formula, symmetry, method, result
Sc5Pt6Al, Immm, r²SCAN, interband part of Im ε(ω) at a photon energy of 0.5 eV 114; interband part of Im ε(ω) at a photon energy of 0.75 eV 35; interband part of Im ε(ω) at a photon energy of 1 eV 16; interband part of Im ε(ω) at a photon energy of 1.25 eV 9.3; interband part of Im ε(ω) at a photon energy of 1.5 eV 7.0; interband part of Im ε(ω) at a photon energy of 2 eV 5.6
Rb2Au3, Immm, r²SCAN, interband part of Im ε(ω) at a photon energy of 3 eV 3.4; interband part of Im ε(ω) at a photon energy of 5 eV 3.4